| crystal | symmetry | theory | remark | mixing enthalpy with respect to P63/mmc LaHI₂ and P63/mmc ScHI₂ [meV/atom] |
|---|---|---|---|---|
| LaScH₂I₄ | C2/m, monoclinic | TPSS | doubtful: it includes the strain energy of another functional's geometry | 29.05 |
| LaSc₃H₄I₈ | Imm2, orthorhombic | rVV10 | - | 24.94 |